We ran hybrid DFT (HSE06) on Cd3F8K2 [C2/m, monoclinic] and found that its calculated electronic band gap is 5.83 eV.